Calculated properties

Within r²SCAN+rVV10, tetragonal RbAcTe4 in #125 is found to have a normalized first moment of the occupied Te 5s projected density of states about the VBM of -10.95 eV, a per-atom electron population of the occupied Te(5p) states of 4.4 and a normalized first moment of the occupied Te 5p projected density of states about the VBM of -2.48 eV.

monoclinic Ni2InSeS2 in #9 was studied in r²SCAN, where its normalized first moment of the occupied Se 4p projected density of states about the VBM equals -3.92 eV, its per-atom electron population of the occupied S(3p) states equals 4.7 and its normalized first moment of the occupied S 3p projected density of states about the VBM equals -4.55 eV.

orthorhombic CsGd2CuSeS3 in #63 was studied in r²SCAN+rVV10, where its normalized first moment of the occupied Cu 3d projected density of states about the VBM equals -1.73 eV, its per-atom electron population of the occupied Se(4p) states equals 4.8, its normalized first moment of the occupied Se 4p projected density of states about the VBM equals -2.31 eV, its per-atom electron population of the occupied S(3p) states equals 4.8 and its normalized first moment of the occupied S 3p projected density of states about the VBM equals -2.89 eV.

triclinic RbSbH2Cl8 in #2 was studied in r²SCAN+rVV10, where its normalized first moment of the occupied H 1s projected density of states about the VBM equals -5.04 eV, its per-atom electron population of the occupied Cl(3p) states equals 5.4 and its normalized first moment of the occupied Cl 3p projected density of states about the VBM equals -1.56 eV.

orthorhombic BaLaCuTe2S in #63 was studied in r²SCAN+rVV10, where its normalized first moment of the occupied Cu 3d projected density of states about the VBM equals -1.79 eV, its per-atom electron population of the occupied Te(5s) states equals 1.8, its normalized first moment of the occupied Te 5s projected density of states about the VBM equals -10.34 eV, its per-atom electron population of the occupied Te(5p) states equals 4.9, its normalized first moment of the occupied Te 5p projected density of states about the VBM equals -1.96 eV and its per-atom electron population of the occupied S(3p) states equals 5.0.

orthorhombic LaCuSnSe3 in #62 was studied in r²SCAN, where its normalized first moment of the occupied Sn 5s projected density of states about the VBM equals -5.76 eV, its per-atom electron population of the occupied Sn(5p) states equals 1.7, its per-atom electron population of the occupied Se(4p) states equals 4.6 and its normalized first moment of the occupied Se 4p projected density of states about the VBM equals -2.87 eV.

monoclinic ordered ZnSnAs0.5P1.5 in #5 was studied in r²SCAN, where its normalized first moment of the occupied As 4s projected density of states about the VBM equals -10.78 eV, its per-atom electron population of the occupied As(4p) states equals 4.0, its normalized first moment of the occupied As 4p projected density of states about the VBM equals -2.70 eV, its per-atom electron population of the occupied P(3p) states equals 4.1 and its normalized first moment of the occupied P 3p projected density of states about the VBM equals -3.01 eV.

Within r²SCAN+U+rVV10, rhombohedral PbMn3Br8 in #166 is found to have a normalized first moment of the occupied Br 4p projected density of states about the VBM of -2.26 eV.

CsYMnSe3 in Cmcm was studied in r²SCAN+rVV10, where its normalized first moment of the occupied Se 4p projected density of states about the VBM equals -1.94 eV.

AuTeCl8 in P-1 was studied in r²SCAN+rVV10, where its normalized first moment of the occupied Cl 3p projected density of states about the VBM equals -2.08 eV.

trigonal RbScVBr6 in #163 was studied in r²SCAN+U+rVV10, where its normalized first moment of the occupied Br 4p projected density of states about the VBM equals -2.87 eV.

Within r²SCAN+rVV10, monoclinic SrAcAgTe3 in #11 is found to have a normalized first moment of the occupied Te 5s projected density of states about the VBM of -10.39 eV, a per-atom electron population of the occupied Te(5p) states of 4.8 and a normalized first moment of the occupied Te 5p projected density of states about the VBM of -1.91 eV.

orthorhombic EuBrCl in #62 was studied in r²SCAN+rVV10, where its normalized first moment of the occupied Cl 3p projected density of states about the VBM equals -5.39 eV.

Within r²SCAN, triclinic Ag10Ge3S11 in #2 is found to have a normalized first moment of the occupied S 3p projected density of states about the VBM of -3.22 eV.

Within r²SCAN+rVV10, monoclinic Cs5TlCl6 in #12 is found to have a normalized first moment of the occupied Cl 3p projected density of states about the VBM of -1.00 eV.

Within r²SCAN+rVV10, orthorhombic SrLaAgSeS2 in #63 is found to have a normalized first moment of the occupied Se 4p projected density of states about the VBM of -2.09 eV, a per-atom electron population of the occupied S(3p) states of 5.0 and a normalized first moment of the occupied S 3p projected density of states about the VBM of -1.85 eV.

Within r²SCAN+rVV10, orthorhombic RbCeMgTe3 in #63 is found to have a normalized first moment of the occupied Te 5s projected density of states about the VBM of -10.59 eV, a per-atom electron population of the occupied Te(5p) states of 4.9 and a normalized first moment of the occupied Te 5p projected density of states about the VBM of -2.16 eV.

HgGaCl3 in P21 was studied in r²SCAN+rVV10, where its normalized first moment of the occupied Cl 3p projected density of states about the VBM equals -2.05 eV.

rhombohedral RbInI4 in #161 was studied in r²SCAN+rVV10, where its normalized first moment of the occupied I 5p projected density of states about the VBM equals -1.12 eV.

tetragonal Cs2MgSnS4 in #82 was studied in r²SCAN+rVV10, where its normalized first moment of the occupied S 3p projected density of states about the VBM equals -1.13 eV.

orthorhombic BaSbTe3 in #19 was studied in r²SCAN+rVV10, where its normalized first moment of the occupied Te 5s projected density of states about the VBM equals -10.69 eV, its per-atom electron population of the occupied Te(5p) states equals 4.6 and its normalized first moment of the occupied Te 5p projected density of states about the VBM equals -2.14 eV.

Within r²SCAN+rVV10, monoclinic SrBiCuTe3 in #11 is found to have a normalized first moment of the occupied Te 5s projected density of states about the VBM of -11.24 eV, a per-atom electron population of the occupied Te(5p) states of 4.8 and a normalized first moment of the occupied Te 5p projected density of states about the VBM of -2.79 eV.

Within r²SCAN+rVV10, triclinic Rb2PuI6 in #2 is found to have a normalized first moment of the occupied I 5p projected density of states about the VBM of -1.33 eV.

CaSbS2I in C2/m was studied in r²SCAN+rVV10, where its normalized first moment of the occupied I 5p projected density of states about the VBM equals -1.33 eV.

tetragonal CaIn2Te4 in #87 was studied in r²SCAN+rVV10, where its normalized first moment of the occupied Te 5p projected density of states about the VBM equals -1.62 eV.

C20H14SSe in P-1 was studied in r²SCAN+rVV10, where its normalized first moment of the occupied S 3p projected density of states about the VBM equals -2.61 eV.

monoclinic Cs6Dy21S34Cl in #12 was studied in r²SCAN+rVV10, where its normalized first moment of the occupied Cl 3p projected density of states about the VBM equals -1.89 eV.

Within r²SCAN+rVV10, monoclinic NaAgHfTe3 in #11 is found to have a normalized first moment of the occupied Te 5p projected density of states about the VBM of -2.77 eV.

orthorhombic NpI2Cl3 in #44 was studied in r²SCAN+rVV10, where its normalized first moment of the occupied Cl 3p projected density of states about the VBM equals -2.79 eV.

Within r²SCAN+rVV10, KCdPaCl6 in P-31c is found to have a normalized first moment of the occupied Pa 5f projected density of states about the VBM of -1.77 eV, a per-atom electron population of the occupied Cl(3p) states of 5.4 and a normalized first moment of the occupied Cl 3p projected density of states about the VBM of -4.64 eV.

LiLaBiH in P4/nmm was studied in r²SCAN, where its normalized first moment of the occupied Bi 6p projected density of states about the VBM equals -2.17 eV, its per-atom electron population of the occupied H(1s) states equals 1.1 and its normalized first moment of the occupied H 1s projected density of states about the VBM equals -4.71 eV.

triclinic AgAlBr2Cl2 in #1 was studied in r²SCAN+rVV10, where its normalized first moment of the occupied Cl 3p projected density of states about the VBM equals -2.60 eV.